PbMgSnHgTe4 [P2/m]
functional: r2SCAN meta-GGA
remark: doubtful: the cell and its end members may not have kept one structure
E_mix (ref. PbSn2HgTe4 and PbMg2HgTe4, both P2/m): 17.24 meV per atom